Computed values

Q: What does LAK give for a Pb dopant on an In site (PbIn) (site 2 of 2) in Mg₁₂RhIn₃ (space group P4/mmm) (1 out of 6)?
A: The electronic DOS in a window of about ±0.4 eV centered on the Fermi energy is 0.394 states/eV per atom.

Q: What does HSEsol give for a Hg₅Se₃Te₂(100) slab (space group Imm2) (d_slab = 8.9 Å) (remark: doubtful: the cells may differ in a second way, such as a distortion that only some of them made, so their differences needn't come from the stated change)?
A: The computed energy gap is 1.25 eV.

Q: What does SevenNet-0 (machine-learned potential) give for Sn₂SbTe₄ (space group Fdd2)?
A: The θ_D^el is 114.8 K.

Q: What does DFT-HSE06 give for Ni₂InSn₂ (space group Pmmn) (remark: doubtful: it includes the strain energy of another functional's geometry)?
A: The E_form is -0.19 eV per atom.

Q: What does DFT-HSE06 give for the (10-10) surface of ScAgSe2 (space group P-3m1) (6.7 Å film)?
A: The EA is 3.75 eV.

Q: What does rev-vdW-DF2 give for the (100) surface of Ca2Pd6Sb (space group C2/m) (19.0 Å film)?
A: The electronic DOS in a window of about ±0.2 eV centered on the Fermi energy is 0.459 states/eV per atom.

Q: What does DFT-HSE06 give for a Hf₄NiGe₄(110) slab (space group C2/m) (d_slab = 6.9 Å)?
A: The electron work function is 4.49 eV.

Q: What does PET-MAD-S 1.6 (machine-learned potential) give for LaRhGa (space group P-62m)?
A: The average volume per atom is 20.6 A^3/atom.

Q: What does DFT-HSE06 give for a neutral Al antisite on the Pt site (AlPt) in BaPtAl₆ (space group P4/mmm) (simulation box of 32 atoms)?
A: The electronic DOS in a window of about ±0.4 eV centered on the Fermi energy is 0.211 states/eV per atom.

Q: What does r2SCAN+SOC give for a neutral La monovacancy (VLa) (next to 6 Ag and 1 Pd) in La₄PdAg₃ (space group Pmm2) (simulation box of 32 atoms)?
A: The electronic DOS in a window of about ±0.4 eV centered on the Fermi energy is 0.908 states/eV per atom.

Task: estimate the DFT-HSE06 result for a neutral interstitial O atom (Oᵢ) in Ga₄Al₃P₄As₃ (space group Cm) (simulation box of 42 atoms).
Answer: computed width of the largest electronic gap close to E_F 2.162 eV and computed HOMO-LUMO energy gap ΔE_HL 2.162 eV

Q: What does PET-OMat-S (machine-learned potential) give for Al substituting for Ni in HfNi2Si2 (space group I4/mmm) (1 in 10)?
A: The ΔE_sub is 0.91 eV.

Q: What does DFT-r2SCAN give for the (11-20) surface of ScNbC2 (space group P63/mmc) (6.4 Å film)?
A: The mean nearest-neighbour distance is 2.008 angstrom, the slab thickness between the outermost nuclei is 4.904 angstrom and the shortest nearest-neighbor distance is 1.585 angstrom.

Q: What does DFT (LDA) give for Sb substituting for Bi (site 1 of 2) in a sheet of SnGeBi4Te8 (12.5% Sb)?
A: The EA is 4.32 eV.

Task: estimate the DFT-HSE06 result for a Sb dopant on a Ge site (SbGe) in Mg₂AgGeTe₄ (space group I4̄2m) (1 out of 5).
Answer: electronic DOS in a window of about ±0.4 eV centered on the Fermi energy 0.249 states/eV per atom

Q: What does HISS give for a K₂MnCl₄Br₂(101) slab (space group I4/mmm) (d_slab = 5.7 Å) (remark: doubtful: it includes the strain energy of another functional's geometry)?
A: The surface energy per unit area is 0.06 J/m2.

Q: What does SOGGA give for the (100) surface of Ti3Ta (space group Imm2) (4.2 Å film)?
A: The computed energy gap is 0.00 eV.
In experiments on bulk Ti3Ta (phase not stated), the band gap is 0 eV (a metal, no gap).

Q: What does r2SCAN+rVV10 give for a sheet of manganese(II) fluorosulfate (space group P3̄) (2L) (remark: doubtful)?
A: The m_e* is 8.05 m_0.

Task: estimate the DFT-r2SCAN result for the neutral La self-interstitial (Laᵢ) in La₂Ru₃CoGa₄ (space group P4̄m2) (simulation box of 30 atoms) (remark: doubtful).
Answer: electronic DOS in a window of about ±0.4 eV centered on the Fermi energy 0.558 states/eV per atom, electron spin polarization in an energy window around E_F -0.23 % and total magnetic moment per cell 2.467 μB

Q: What does DFT-PBEsol give for Ca₃Bi₃As₂PSe₃ (space group Cm)?
A: The m_e* is 0.71 m_0.

Task: estimate the DFT-PBEsol result for a Mo₃Cr₄(110) slab (space group I4/mmm) (d_slab = 6.3 Å).
Answer: surface energy per unit area 3.18 J/m2

Task: estimate the DFT-PBEsol result for MgWRh₂ (space group P4/mmm).
Answer: electronic DOS in a window of about ±0.2 eV centered on the Fermi energy 0.607 states/eV per atom, mean Fermi velocity ⟨v_F⟩ 5.587 10⁵ m/s, G_H 100.5 GPa, isotropic Young's modulus in the Voigt–Reuss–Hill (VRH) scheme 254.1 GPa, C11 370.3 GPa and C12 85.77 GPa

Task: estimate the rVV10 result for a sheet of BiTe₂ (space group C2/m) (3L).
Answer: harmonic average of the effective mass of holes over crystal directions 0.143 m_0

Q: What does r2SCAN+D4 give for strontium iodide (space group R3̄m)?
A: The harmonic average of the effective mass of holes over crystal directions is 0.844 m_0.

Q: What does DFT-PBEsol give for a (10-11) film of Mn₃Sn₂ (~9 Å thick, outermost Sn replaced by Pb) (remark: doubtful)?
A: The mean nearest-neighbour distance is 2.456 angstrom, the vertical distance between the top and bottom atoms is 8.749 angstrom and the minimum distance d_min from a substitution site to any atom in the rest of the slab is 2.763 angstrom.

Q: What does r2SCAN+SOC give for LaRh₂ (space group P6₃/mmc) (remark: doubtful: it includes the strain energy of another functional's geometry)?
A: The E_form is -0.67 eV per atom.

Q: What does vdW-DF2 give for a neutral Cu antisite on the S site (CuS) in a sheet of Cu₂CrS₄ (simulation box of 28 atoms)?
A: The total magnetic moment per cell is 1 μB and the maximum local spin moment is 0.516 μB.

Task: estimate the PET-MAD-S 1.6 (machine-learned potential) result for Mg substituting for In (5-fold site) in CaAg2In2 (space group Fmmm) (1 in 12).
Answer: ΔE_sub 0.39 eV

Task: estimate the DFT-HSE06 result for a neutral Mo antisite on the Co site (MoCo) in Mo₆CoPt (space group P4/mmm) (simulation box of 32 atoms).
Answer: electronic DOS in a window of about ±0.4 eV centered on the Fermi energy 0.648 states/eV per atom, electron spin polarization in an energy window around E_F -5.42 %, total magnetic moment per cell 5.423 μB and maximum local spin moment 1.949 μB

Q: What does DFT-HSE06 give for the (010) surface of Ag2HgSiSe3Te (space group Cm) (12.5 Å film)?
A: The valence band maximum below the vacuum level is 6.10 eV.

Q: What does DFT-PBEsol give for Mg₂ScCd (space group I4/mmm)?
A: The average volume per atom is 21.4 A^3/atom.

Q: What does vdW-DF2 give for a Ru₅Rh(010) slab (space group Cm) (d_slab = 8.1 Å)?
A: The electron work function is 4.42 eV.